formula; space group; functional; result
strontium nickel carbide (SrNi4C); No. 191; DFT (r2SCAN); "bare plasma frequency ω_pl 1.93 eV; root-mean-square Fermi velocity 1.82 ×10⁵ m/s; ρ_0λ product 28.4 ×10⁻¹⁶ Ω m²; lowest plasma frequency ω_p 1.82 eV; maximum plasma frequency 2.12 eV; best-axis ρλ 22.6 ×10⁻¹⁶ Ω m²"
intermetallic SrIn4Ga; No. 63; DFT (r2SCAN); "bare plasma frequency ω_pl 4.64 eV; root-mean-square Fermi velocity 7.29 ×10⁵ m/s; ρ_0λ product 17.9 ×10⁻¹⁶ Ω m²; lowest plasma frequency ω_p 4.00 eV; maximum plasma frequency 5.30 eV; best-axis ρλ 13.8 ×10⁻¹⁶ Ω m²"
NbVAu; P-1; DFT (r2SCAN); "bare plasma frequency ω_pl 3.16 eV; root-mean-square Fermi velocity 2.79 ×10⁵ m/s; ρ_0λ product 15.8 ×10⁻¹⁶ Ω m²; lowest plasma frequency ω_p 2.70 eV; maximum plasma frequency 3.44 eV; best-axis ρλ 12.3 ×10⁻¹⁶ Ω m²"
intermetallic FeNi3; No. 62; DFT (r2SCAN); "bare plasma frequency ω_pl 5.75 eV; root-mean-square Fermi velocity 4.34 ×10⁵ m/s; ρ_0λ product 9.50 ×10⁻¹⁶ Ω m²; lowest plasma frequency ω_p 5.36 eV; maximum plasma frequency 6.06 eV; best-axis ρλ 7.30 ×10⁻¹⁶ Ω m²"
intermetallic CaY3Ru2; No. 123; DFT (r2SCAN); "bare plasma frequency ω_pl 3.83 eV; root-mean-square Fermi velocity 4.81 ×10⁵ m/s; ρ_0λ product 17.4 ×10⁻¹⁶ Ω m²; lowest plasma frequency ω_p 3.36 eV; maximum plasma frequency 4.62 eV; best-axis ρλ 11.8 ×10⁻¹⁶ Ω m²"
intermetallic PtAg2; No. 164; DFT (r2SCAN); "bare plasma frequency ω_pl 7.11 eV; root-mean-square Fermi velocity 9.49 ×10⁵ m/s; ρ_0λ product 9.48 ×10⁻¹⁶ Ω m²; lowest plasma frequency ω_p 5.77 eV; maximum plasma frequency 7.69 eV; best-axis ρλ 7.94 ×10⁻¹⁶ Ω m²"
intermetallic ThPd6Pb; No. 123; DFT (r2SCAN); "bare plasma frequency ω_pl 3.49 eV; root-mean-square Fermi velocity 6.59 ×10⁵ m/s; ρ_0λ product 27.5 ×10⁻¹⁶ Ω m²; lowest plasma frequency ω_p 3.13 eV; maximum plasma frequency 3.66 eV; best-axis ρλ 24.6 ×10⁻¹⁶ Ω m²"
intermetallic Zn3Ga6Sn; No. 36; DFT (r2SCAN); "bare plasma frequency ω_pl 5.56 eV; root-mean-square Fermi velocity 8.37 ×10⁵ m/s; ρ_0λ product 14.3 ×10⁻¹⁶ Ω m²; lowest plasma frequency ω_p 4.48 eV; maximum plasma frequency 6.56 eV; best-axis ρλ 10.4 ×10⁻¹⁶ Ω m²"
intermetallic Ti4Mn3Ga; No. 123; DFT (r2SCAN); "bare plasma frequency ω_pl 3.20 eV; root-mean-square Fermi velocity 3.42 ×10⁵ m/s; ρ_0λ product 17.8 ×10⁻¹⁶ Ω m²; lowest plasma frequency ω_p 2.19 eV; maximum plasma frequency 3.60 eV; best-axis ρλ 13.7 ×10⁻¹⁶ Ω m²"
La2Ge2Si; C2/m; DFT (r2SCAN); "bare plasma frequency ω_pl 3.08 eV; root-mean-square Fermi velocity 4.45 ×10⁵ m/s; ρ_0λ product 25.6 ×10⁻¹⁶ Ω m²; lowest plasma frequency ω_p 2.07 eV; maximum plasma frequency 3.83 eV; best-axis ρλ 20.3 ×10⁻¹⁶ Ω m²"
manganese cobalt germanide (MnCoGe); No. 156; DFT (r2SCAN); "bare plasma frequency ω_pl 3.54 eV; root-mean-square Fermi velocity 4.35 ×10⁵ m/s; ρ_0λ product 19.6 ×10⁻¹⁶ Ω m²; lowest plasma frequency ω_p 1.14 eV; maximum plasma frequency 4.26 eV; best-axis ρλ 13.8 ×10⁻¹⁶ Ω m²"
SrRh3Ga2; P6/mmm; DFT (r2SCAN); "bare plasma frequency ω_pl 5.26 eV; root-mean-square Fermi velocity 6.47 ×10⁵ m/s; ρ_0λ product 12.9 ×10⁻¹⁶ Ω m²; lowest plasma frequency ω_p 3.44 eV; maximum plasma frequency 7.70 eV; best-axis ρλ 6.69 ×10⁻¹⁶ Ω m²"
intermetallic Ti5Ni2Zn4; No. 55; DFT (r2SCAN); "bare plasma frequency ω_pl 2.49 eV; root-mean-square Fermi velocity 2.31 ×10⁵ m/s; ρ_0λ product 21.7 ×10⁻¹⁶ Ω m²; lowest plasma frequency ω_p 1.10 eV; maximum plasma frequency 3.70 eV; best-axis ρλ 11.4 ×10⁻¹⁶ Ω m²"
Ba4Pt3Ag; Pmm2; DFT (r2SCAN); "bare plasma frequency ω_pl 2.96 eV; root-mean-square Fermi velocity 5.88 ×10⁵ m/s; ρ_0λ product 34.3 ×10⁻¹⁶ Ω m²; lowest plasma frequency ω_p 2.44 eV; maximum plasma frequency 3.38 eV; best-axis ρλ 28.0 ×10⁻¹⁶ Ω m²"
Pd2OF3; No. 6; DFT (r2SCAN); "bare plasma frequency ω_pl 1.08 eV; root-mean-square Fermi velocity 2.38 ×10⁵ m/s; ρ_0λ product 113 ×10⁻¹⁶ Ω m²; lowest plasma frequency ω_p 0.64 eV; maximum plasma frequency 1.60 eV; best-axis ρλ 65.0 ×10⁻¹⁶ Ω m²"
intermetallic Ca2MgIr2Al; No. 72; DFT (r2SCAN); "bare plasma frequency ω_pl 3.09 eV; root-mean-square Fermi velocity 5.62 ×10⁵ m/s; ρ_0λ product 32.3 ×10⁻¹⁶ Ω m²; lowest plasma frequency ω_p 2.36 eV; maximum plasma frequency 3.46 eV; best-axis ρλ 26.6 ×10⁻¹⁶ Ω m²"
intermetallic ScZr3Ru4; No. 166; DFT (r2SCAN); "bare plasma frequency ω_pl 5.20 eV; root-mean-square Fermi velocity 8.23 ×10⁵ m/s; ρ_0λ product 15.8 ×10⁻¹⁶ Ω m²; lowest plasma frequency ω_p 5.19 eV; maximum plasma frequency 5.21 eV; best-axis ρλ 15.7 ×10⁻¹⁶ Ω m²"
copper neptunium iodide (Cu2NpI6); No. 12; r2SCAN+U+rVV10; "bare plasma frequency ω_pl 1.00 eV; root-mean-square Fermi velocity 1.63 ×10⁵ m/s; ρ_0λ product 96.4 ×10⁻¹⁶ Ω m²; lowest plasma frequency ω_p 0.31 eV; maximum plasma frequency 1.27 eV; best-axis ρλ 65.5 ×10⁻¹⁶ Ω m²"
tantalum dihydride; No. 225; DFT (r2SCAN); "bare plasma frequency ω_pl 6.50 eV; root-mean-square Fermi velocity 6.08 ×10⁵ m/s; ρ_0λ product 7.33 ×10⁻¹⁶ Ω m²"
Zr3GeAs2; Immm; DFT (r2SCAN); "bare plasma frequency ω_pl 5.04 eV; root-mean-square Fermi velocity 6.61 ×10⁵ m/s; ρ_0λ product 13.2 ×10⁻¹⁶ Ω m²; lowest plasma frequency ω_p 4.80 eV; maximum plasma frequency 5.35 eV; best-axis ρλ 12.4 ×10⁻¹⁶ Ω m²"
Pd8SbAs2; No. 12; DFT (r2SCAN); "bare plasma frequency ω_pl 4.21 eV; root-mean-square Fermi velocity 5.47 ×10⁵ m/s; ρ_0λ product 15.7 ×10⁻¹⁶ Ω m²; lowest plasma frequency ω_p 3.34 eV; maximum plasma frequency 4.69 eV; best-axis ρλ 13.1 ×10⁻¹⁶ Ω m²"
indium gallium selenide (InGa2Se4); No. 111; r2SCAN+rVV10; "bare plasma frequency ω_pl 3.33 eV; root-mean-square Fermi velocity 5.95 ×10⁵ m/s; ρ_0λ product 26.7 ×10⁻¹⁶ Ω m²; lowest plasma frequency ω_p 3.32 eV; maximum plasma frequency 3.34 eV; best-axis ρλ 26.5 ×10⁻¹⁶ Ω m²"
Sr5Al2Sn5; C2/m; DFT (r2SCAN); "bare plasma frequency ω_pl 2.33 eV; root-mean-square Fermi velocity 4.14 ×10⁵ m/s; ρ_0λ product 40.9 ×10⁻¹⁶ Ω m²; lowest plasma frequency ω_p 1.05 eV; maximum plasma frequency 3.38 eV; best-axis ρλ 19.9 ×10⁻¹⁶ Ω m²"
scandium zinc germanide (ScZnGe2); No. 139; DFT (r2SCAN); "bare plasma frequency ω_pl 5.19 eV; root-mean-square Fermi velocity 7.90 ×10⁵ m/s; ρ_0λ product 15.6 ×10⁻¹⁶ Ω m²; lowest plasma frequency ω_p 4.44 eV; maximum plasma frequency 5.53 eV; best-axis ρλ 14.5 ×10⁻¹⁶ Ω m²"